thallium niobium oxide TlNbO$_3$ (#99); r²SCAN; volume: 16.1 Å3/atom
Na3CdOF3 (P4/mmm); r2SCAN+rVV10; G: 42 GPa; modulus of elasticity in tension: 107 GPa